{"formula": "β-Si3N4(0001) covered with NH2 (6.0 nm⁻²) and NH (6.0 nm⁻²)", "case": "band of the rock of CH3 bonded to Si (the 2nd highest in wavenumber of 3 such; one mode per cell) at the reacting site after the step N-H* + SiMe3Cl → N-SiMe2Cl* + CH4, lateral cell size 1.5 nm²", "xc": "HSE06-D3(BJ)", "remark": "such values missed their lab check in r2SCAN+rVV10; the product may have lower forms", "harmonic vibrational frequency [1/cm]": 767}
{"formula": "InGaZnO4 (amorphous, low density, 5.53 g/cm³)", "case": "O atom (bonded to 1 In and 2 Ga at 1.83 to 2.19 Å), defect-free quenched configuration #3", "xc": "r2SCAN with semicore states", "remark": "such values missed their lab check; a learned potential made the glass", "oxygen-17 quadrupolar coupling C_Q [MHz]": 4.92}
{"formula": "a free-standing (100) film of 7 cation layers cut from polar orthorhombic (Pca21) HfO2", "case": "polar axis c, bare", "xc": "PBEsol on r2SCAN+rVV10 geometries", "remark": "not checked against measurements", "surface formation energy (mean of both faces) [J/m^2]": 1.63, "energy with respect to the bulk monoclinic (P21/c) phase [meV per cation]": 428.2, "parent bulk phase energy with the monoclinic (P21/c) bulk set to zero [meV per cation]": 60.0, "absolute difference in E_vac between the top and bottom surfaces [eV]": 0.01}
{"formula": "abstraction reaction Ga(C2H5)3 + H → Ga(C2H4)(C2H5)2 + H2 in the gas phase", "xc": "transition-state theory with Eckart tunneling on ωB97M-V//ωB97X-D3(BJ)", "common logarithm of the limiting high-pressure reaction probability per collision at 100 °C": -5.5, "common logarithm of the limiting high-pressure reaction probability per collision at 200 °C": -4.8, "common logarithm of the limiting high-pressure reaction probability per collision at 300 °C": -4.4, "common logarithm of the limiting high-pressure reaction probability per collision at 400 °C": -4.1}
{"formula": "gas-phase reaction SiCl(CH3)3 + SiH(NH2)3 → SiH(CH3)3 + SiCl(NH2)3", "case": "second reactant: a molecular model of a hydride on nitride; surface modeled: silicon nitride", "xc": "ωB97X-D3(BJ)", "new Si–H bond length in the first product [Å]": 1.49, "MBO(Si–H) for the new bond in the first product": 0.94, "Hirshfeld atomic charge of silicon in product 1 [e]": 0.36, "new Si–Cl bond length in the second product [Å]": 2.07, "Mayer bond order (MBO) of the newly formed Si–Cl bond in the second product": 1.10, "Hirshfeld charge of the silicon atom in the second product [e]": 0.44}
{"formula": "antipolar orthorhombic (Pbca) HfO2 with Y on 12.5% of the cation sites and compensating vacancies on 3.12% of the O sites, with the dopants filling adjacent cation planes in turn, normal to the polar phase's a axis", "case": "stress-free, Hf28Y4O62 cell", "xc": "r2SCAN", "remark": "not checked against measurements", "total energy relative to the ferroelectric orthorhombic phase (Pca21) [meV per formula unit]": -7.0}
{"formula": "wurtzite AlN with Dy on 8.33% of the cation sites", "case": "stress-free, one quasi-random Al44Dy4N48 cell, single domain", "xc": "PBEsol", "remark": "not checked against measurements", "piezoelectric tensor component e33 [C/m2]": 1.75, "piezoelectric tensor component e31 [C/m2]": -0.68, "piezoelectric tensor component e15 [C/m2]": -0.35, "piezoelectric stress constant e31,f of a clamped thin film [C/m2]": -1.34}
{"formula": "(30-34) twin boundary in WC-type WC", "xc": "r2SCAN + Landauer transport", "remark": "this method missed its lab check on pure metals' clean boundaries; a lower structure may exist", "area-normalized resistance [fΩ m²]": 6.83, "1 − T̄ (T̄ = mean electron transmission probability) [%]": 64.6, "G/A (Landauer) [×10¹⁵ S/m²]": 0.09456}
{"formula": "amorphous SiO2 with a surface OH concentration of 4.1 × 10¹⁴ cm⁻²", "case": "etch step (*O)2Si(OH)2 + HF(g) → (*O)SiF(OH)2 + *OH (HF breaking the Si-O back bond), four-coordinate silicon site, initial bond distances to oxygen 1.60, 1.63, 1.64 and 1.64 Å, 1.45 nm² cell", "xc": "r2SCAN+rVV10", "remark": "not checked against measurements; one patch of a glass that a learned potential made; one site of one small amorphous model; the surface is metastable, as it has a lower form", "energy of adsorption before the reaction step (negative if bound) [eV]": -0.70}
{"formula": "clean molybdenum (110) versus OH-terminated amorphous SiO2 (4.1 OH/nm²)", "case": "initial uptake of Si(NCO)4 with no inhibitor, 10 Pa precursor partial pressure", "xc": "transition-state theory on r2SCAN+rVV10 (no better than guessing on published processes)", "remark": "this method missed its lab check on sticking probabilities; first steps on ideal surfaces, not a film's selectivity; one patch of a glass that a learned potential made; the reference surface relaxed to a lower form; the slab has a lower form; this approach missed its lab check on selectivity; uptake on Mo(110) may be too high", "base-10 logarithm of the uptake rate on Mo(110) relative to SiO2 at 150 °C": 9.9, "base-10 logarithm of the uptake rate on Mo(110) relative to SiO2 at 250 °C": 9.5, "base-10 logarithm of the uptake rate on Mo(110) relative to SiO2 at 350 °C": 9.2}
{"formula": "brookite TiO2 with 4 Ga for Ti and 2 O vacancies in 8 formula units", "case": "energetically preferred among sampled configurations, mechanically free, P21 structure", "xc": "HSE06 on r2SCAN+rVV10 geometries", "remark": "not checked against measurements; the brookite cell's phonons weren't tested", "calculated band gap [eV]": 4.17}
{"formula": "a-In-Zn-O (In:Zn = 5:1) containing an O_i defect", "case": "site relaxing to a peroxide at q = 0, d(O–In) = 2.13, 2.21 Å on the first O and 2.14, 2.33, 2.63 Å on the second", "xc": "r2SCAN", "remark": "a learned potential made the glass; not checked against measurements, and a related check on crystals missed; one site in one model", "(0/-2) defect level above the top of the valence band [eV]": 0.52}
{"formula": "electron-induced loss of a singly charged chlorine cation from gas-phase CHClI leaving neutral CHI and 2 free electrons", "xc": "PBE0-D3(BJ)//ωB97X-D3(BJ)", "remark": "not checked against measurements; a ground state's spin is unsure", "thermodynamic threshold (T = 0 K) [eV]": 16.95}
{"formula": "the reaction TiCl* + H* → Ti* + HCl* on Si-terminated C54-TiSi2(111)", "xc": "RPBE//rev-vdW-DF2", "E_TS − E_IS, with the reactants adsorbed separately as the initial state [eV]": 2.25}
{"formula": "wz-ZnO with a cation-site Ca concentration of 16.7%", "case": "0 GPa, Zn40Ca8O48 quasirandom supercell, single configuration", "xc": "r2SCAN+rVV10", "average volume per cation [Å³]": 24.86, "axial ratio c/a": 1.572, "mean wurtzite u value": 0.3876}
{"formula": "hydrogen-terminated silicon (111) with one hydrogen atom on every surface atom", "case": "band of the antisymmetric deformation of CH3 bonded to N (the higher in wavenumber of 2 such; 3 modes per cell) at the reacting site after the step Si-H* + Hf(NEtMe)4 → Si-Hf(NEtMe)3* + HNEtMe, lateral cell size 1.2 nm²", "xc": "PBEsol", "remark": "the product may have lower forms", "harmonic vibrational frequency (intensity-weighted average) [1/cm]": 1432}
{"formula": "gaseous Zn(iPr)2", "case": "name: diisopropylzinc", "xc": "B2GP-PLYP-D3(BJ)//ωB97X-D3(BJ)", "remark": "not checked against measurements; the ion is at best metastable", "EA_adiab [eV]": -0.39, "negative-ion vertical detachment energy [eV]": 0.26}
{"formula": "gaseous Ga(OEt)2⁻", "case": "singlet, anion of: diethoxogallium", "xc": "ωB97X-D3(BJ)", "zero-point energy E_ZP [eV]": 3.773}
{"formula": "hexagonal LaAuGe (lanthanum gold germanide)", "sg": "P6_3mc", "case": "cell and coordinates from the r²SCAN meta-GGA", "xc": "r2SCAN", "⟨v_F⟩ [×10⁵ m/s]": 4.19}
{"formula": "the gas-phase reaction SiH3Me + NH3 → SiH2Me(NH2) + H2", "xc": "transition-state theory on CCSD(T)//PBE0-D3(BJ)", "remark": "not checked against measurements; the barrier from the reactants' complex may be much higher", "log10 of the reaction frequency per molecule (s⁻¹) in 100 Pa of co-reactant at 200 °C": -16.6, "log10 of the reaction frequency per molecule (s⁻¹) in 100 Pa of co-reactant at 300 °C": -13.1, "log10 of the reaction frequency per molecule (s⁻¹) in 100 Pa of co-reactant at 400 °C": -10.6}
{"formula": "wurtzite GaN with Sc on 29.2% of the cation sites", "case": "stress-free, one quasi-random Ga34Sc14N48 cell", "xc": "LDA", "remark": "not checked against measurements", "ε_⊥^S (static, E ⊥ c)": 10.82, "ε_zz (static, z ∥ c) at constant strain": 13.04}
{"formula": "five-coordinate site of α-AlF3(01-12)", "case": "reaction Al* + 3 F* + 2 SiCl4(g) → Al vacancy + AlFCl2(g) + 2 SiFCl3(g) at a top Al atom (originally bonded to 5 F), lateral cell area of 1.92 nm²", "xc": "ωB97M-V//r2SCAN+rVV10", "remark": "r2SCAN+rVV10 missed its lab check on which materials etch", "overall ΔE per removed atom [eV]": 4.85}
{"formula": "the gas-phase reaction TaCl2(OH)3 → TaCl2(OH)2 + OH", "xc": "a collision-limit estimate on CCSD(T)//PBE0-D3(BJ)", "remark": "not checked against measurements", "log10 of an upper bound on the high-pressure rate constant in s⁻¹ at 200 °C": -32.5, "log10 of an upper bound on the high-pressure rate constant in s⁻¹ at 300 °C": -23.7, "log10 of an upper bound on the high-pressure rate constant in s⁻¹ at 400 °C": -17.6}
{"formula": "clean TiN(100)", "case": "C atom (bonded to H, C and N, and to Ti of the surface; one of 2 alike) of intact adsorbed pyridine, adsorbate coverage of 0.86 per nm²", "xc": "r2SCAN ΔSCF on r2SCAN+rVV10 geometries", "remark": "not checked against measurements", "core-level C 1s binding-energy shift (relative to C bonded to H, N and C in gaseous pyridine, after adding the adsorbate-free surface's work function) [eV]": -3.55, "initial-state part of the C 1s shift (relative to C bonded to H, N and C in gaseous pyridine, after adding the adsorbate-free surface's work function) [eV]": -0.84, "final-state (screening) part of the C 1s shift (relative to C bonded to H, N and C in gaseous pyridine, after adding the adsorbate-free surface's work function) [eV]": -2.71}